DFT results

## kagome CoSn
DFT (r2SCAN) results
resistivity times mean free path along worst axis: 26.0 ×10⁻¹⁶ Ω m²

## Zr₆Rh₇Ga₁₆ [Fm-3m, No. 225]
DFT (r2SCAN) results
lowest plasmon: 16.71 eV